Simulation summary

InGaZnO4 quenched into the amorphous state at 270 K ps⁻¹, Ga atom (bonded to 5 O; 2.60 Å from the defect) at interstitial H (charge +1; as a hydroxyl; nearest metals Ga at 2.3 Å, Zn at 2.5 Å, Zn at 2.6 Å, Ga at 2.6 Å and Zn at 2.8 Å) / r2SCAN (remark: such values missed their lab check; a learned potential made the glass; includes a lasting rearrangement of the glass) / NQCC C_Q for Ga-71 13.2 MHz / asymmetry ηQ of the quadrupole coupling tensor 0.44
amorphous gallium-zinc oxide (5:1 Ga:Zn), Ga atom (bonded to 5 O; 3.43 Å from the defect) at an O vacancy holding one H (charge +1; as H on metal; the missing O was bonded to 3 Ga; nearest metals Ga at 1.8 Å, Ga at 2.0 Å, Ga at 2.0 Å, Zn at 3.2 Å and Ga at 3.4 Å) / HSE06 on r²SCAN geometries (remark: such values missed their lab check; a learned potential made the glass; includes a lasting rearrangement of the glass; the sign means little, as η is near 1) / NQCC C_Q for Ga-71 -21.5 MHz
In-Ga-Zn oxide (amorphous, 2:2:1 metal atomic ratio), Ga atom (neighbours O at 1.82, 1.83, 1.85 and 1.96 Å; nearest metal Zn at 2.89 Å; 2.39 Å from the defect) at interstitial H (charge +1; as a hydroxyl; nearest metals Ga at 2.4 Å, Ga at 2.4 Å, In at 2.9 Å, In at 3.1 Å and Ga at 3.1 Å) / HSE06 on r²SCAN geometries (remark: such values missed their lab check; a learned potential made the glass) / NQCC C_Q for Ga-71 27.3 MHz / asymmetry ηQ of the quadrupole coupling tensor 0.36
amorphous Ga2O3, Ga atom (bonded to 5 O; 2.72 Å from the defect) at interstitial H (charge +1; as a hydroxyl; nearest metals Ga at 2.4 Å, Ga at 2.4 Å, Ga at 2.7 Å, Ga at 2.7 Å and Ga at 2.7 Å) / LAK on r²SCAN geometries (remark: such values missed their lab check; a learned potential made the glass) / NQCC C_Q for Ga-71 16.2 MHz